DFT results

W2C (ditungsten carbide) [P-31m], V_W–F complex
functional: r2SCAN
remark: not checked against measurements
base-10 logarithm of the number of vacancies per host atom needed to bind half of the fluorine atoms at 100 °C: -26.3
base-10 logarithm of the number of vacancies per host atom needed to bind half of the fluorine atoms at 400 °C: -14.6
base-10 logarithm of the number of vacancies per host atom needed to bind half of the fluorine atoms at 800 °C: -9.2

MoN (molybdenum mononitride) [Pnma], V_N–F complex
functional: PBEsol on rescaled r2SCAN geometries
remark: not checked against measurements
base-10 logarithm of the number of vacancies per host atom needed to bind half of the fluorine atoms at 100 °C: -52.1
base-10 logarithm of the number of vacancies per host atom needed to bind half of the fluorine atoms at 400 °C: -29.3
base-10 logarithm of the number of vacancies per host atom needed to bind half of the fluorine atoms at 800 °C: -18.7